First-principles data

## transfer of the cyclic CCHCHCHCH ligand from adsorbed Ir(cyclo[CCHCHCHCH])(CH2CHCHCH2) to the Ir(100) surface, giving Ir(CH2CHCHCH2)* and cyclo[CCHCHCHCH]*
rev-vdW-DF2 results
Ir-C distance in the transition state (breaking bond): 2.86 Å
magnitude of the transition state's imaginary frequency (rigid slab): 75 cm-1
net Bader charge on the adsorbate in the transition state: -0.38 e
zero-point correction to the forward barrier: -0.05 eV